Calculated properties

When the reaction O-Si(OEt)3* + H2O → O-Si(OH)(OEt)2* + EtOH (co-reactant's ligand exchange; following O-H* + Si(OEt)4 → O-Si(OEt)3* + EtOH; the grafted Si is bonded to two O of the surface) on m-HfO$_{2}$($\bar{1}$11) surface with mixed hydroxylation, 2.3 bridging and 2.3 terminal OH per nm² (1.31 nm² cell) is calculated with HSE06-D3(BJ)//r2SCAN+rVV10 (remark: r2SCAN+rVV10 missed its lab check on barriers; a higher saddle may lie on the way; other bonds change too; the barrier may be largely the molecule's release from another site), the reverse activation barrier measured from the adsorbed final state is 0.50 eV.